First-principles data

HSE06 run on MgPb₂Se₃ (P-3m1), point defect Te_Se (next to 6 Pb), 1 in 12 (remark: doubtful: it includes the strain energy of another functional's geometry) finished: substitutional energy = 0.57 eV
SevenNet-l3i5 (machine-learned potential) run on BaYB₁₂ (P4/mmm), point defect Ga_B (site 1 of 3), 1 in 24 finished: substitutional energy = 1.98 eV
PBEsol run on Ca4Al3Si (Pmm2), Zn substituting for Si, 1 in 4 finished: substitutional energy = 0.77 eV
LAK run on Ag2CdSiS4 (Pmn21), Se substituting for S (site 1 of 3), 1 in 16 (remark: doubtful: it includes the strain energy of another functional's geometry) finished: substitutional energy = 0.45 eV
HSE06 run on ordered Mg₀.₅Cd₀.₅In₂O₄ (C2/m), point defect Ge_In (6-fold site), 1 in 8 finished: substitutional energy = 0.81 eV
HSE06 run on Y8ZnAl2 (P-1), Sr substituting for Y (next to 2 Al, 10 Y and 1 Zn), 1 in 24 (remark: doubtful: it includes the strain energy of another functional's geometry) finished: substitutional energy = 0.75 eV
PET-OMat-S (machine-learned potential) run on YbPdTl (P31m), point defect In_Tl, 1 in 9 finished: substitutional energy = -0.53 eV
optB88-vdW run on Ni (Fm-3m), Cr substituting for Ni, 1 in 27 (remark: doubtful: it includes the strain energy of another functional's geometry) finished: substitutional energy = 0.10 eV